DFT results

At the DFT (PBEsol) level, Pd2NiIr5Si8 (Cm) shows a mean Ni–neighbor distance (10 nearest neighbors) of 2.564 Å and a mean Ir–neighbor distance (10 nearest neighbors) of 2.621 Å.

According to DFT (PBEsol), the platinum nickel silicide PtNiSi₂ (No. 6) has a mean Ni–neighbor distance (10 nearest neighbors) of 2.550 Å.

At the DFT (PBEsol) level, Ir₄Pt₂CoNiSi₈ (No. 8) shows a mean Ni–neighbor distance (10 nearest neighbors) of 2.596 Å and a mean Co–neighbor distance (10 nearest neighbors) of 2.575 Å.

According to DFT (PBE), ordered NiGe₀.₆₂₅Si₀.₃₇₅ (No. 6) has a mean Ni–neighbor distance (10 nearest neighbors) of 2.553 Å.